| Compound | Symmetry | System | Functional | Result | experiment |
|---|---|---|---|---|---|
| lithium bismuthide | Pm-3n | - | DFT (r2SCAN) | density ρ 4.96 g cm⁻³; energy relative to competing phases 32 meV/atom; atomization energy per atom 2.35 eV atom⁻¹ | Li3Bi (cubic, Fm-3m): density 4.98 g/cm³ |
| LiMgPdSn-type CrFeCoGa | - | - | DFT (r2SCAN) | compression modulus 133 GPa | - |
| ZrTi2B2C | Cmmm | - | DFT (r2SCAN) | volume per atom 11.6 A^3/atom | - |
| NaBa4TlBi4 | I222 | - | r2SCAN+rVV10 | shear modulus μ 13 GPa; E 34 GPa | - |
| LaRhTe | P63/mmc | - | DFT (r2SCAN) | ΔE_f -1.27 eV atom⁻¹ | - |
| Hf3Si | Pm-3m | - | DFT (PBE) | ΔE_f -0.27 eV atom⁻¹ | - |
| TlBa2YCu2O7 | P4/mmm | - | DFT (r2SCAN) | density ρ 7.21 g cm⁻³; energy relative to competing phases -4 meV/atom; atomization energy per atom 4.98 eV atom⁻¹ | - |
| Rb2RaBr4 | I-42d | - | r2SCAN+rVV10 | ΔE_f -2.22 eV atom⁻¹ | - |
| tungsten diselenide | P63/mmc | - | DFT (PBE) | density ρ 7.79 g cm⁻³; energy relative to competing phases -561 meV/atom; atomization energy per atom 5.11 eV atom⁻¹ | density 9.2 g/cm³ (hexagonal, 298 K), cohesive energy 5.13 eV per atom (heats of formation) |
| AuPS4 | C2/m | - | DFT (r2SCAN) | net magnetic moment μ 0.00 Bohr magnetons per atom | - |
| lithium potassium molybdate | P63 | - | hybrid DFT (HSE06) | calculated E_gap 6.01 eV | - |
| NiTe3 | P-3m1 | non-spin-polarized | DFT (r2SCAN) | ΔE_f 0.06 eV atom⁻¹ | - |